DFT results

| formula | system | theory | remark | quadrupole coupling C_Q of ¹⁷O [MHz] |
|---|---|---|---|---|
| amorphous In-Ga-Zn oxide (In:Ga:Zn = 1:4:1) | O atom (bonded to 2 In and 1 Ga at 1.83 to 2.13 Å), defect-free, quenched sample 2 | LAK on r²SCAN geometries | such values missed their lab check; a learned potential made the glass; the sign means little, as η is near 1 | -3.90 |